Computed values

SrCuSF [P4/nmm, No. 129] was studied in DFT (LDA), where its conduction-band effective mass equals 0.31 m0.

Within vdW-DF-C09, KLiCrO4 [I-4, No. 82] ((001)-plane biaxial strain: +2%, cell clamped out of plane) (remark: doubtful) is found to have a conduction-band effective mass of 5.63 m0.

Within DFT-PBEsol, Mg2SbAs3 [Cmc2_1, No. 36] (P = 1.5 GPa) is found to have a conduction-band effective mass of 0.34 m0.

Within mTASK, α-N [Pa-3, No. 205] (remark: doubtful: the differences between the cells may be largely numerical noise or rounding) is found to have a conduction-band effective mass of 2.49 m0.

LaGeO2Br [I4mm, No. 107] was studied in DFT-r2SCAN, where its conduction-band effective mass equals 0.65 m0.

KTlI2 [R-3m, No. 166] (P = 4 GPa) was studied in GLLB-SC, where its conduction-band effective mass equals 0.41 m0.

Within PBEsol+D3(BJ), Sr2SI2 [R-3m, No. 166] is found to have a conduction-band effective mass of 0.77 m0.

Within HSE06+D3(BJ), C12H8AuN5O3 [C2, No. 5] (biaxial ε_∥ = -0.75%, (001) plane) is found to have a conduction-band effective mass of 3.19 m0.

Within DFT-HSE06, CsHgInF6 [P312, No. 149] is found to have a conduction-band effective mass of 0.71 m0.

Within rev-vdW-DF2, O [C2/m, No. 12] (remark: doubtful) is found to have a conduction-band effective mass of 1.51 m0.

Within revTPSS, Ge2PN3 [P2_1, No. 4] is found to have a conduction-band effective mass of 0.54 m0.

Within DFT (LDA), C2H10N2OS3W [P2_1/c, No. 14] is found to have a conduction-band effective mass of 2.97 m0.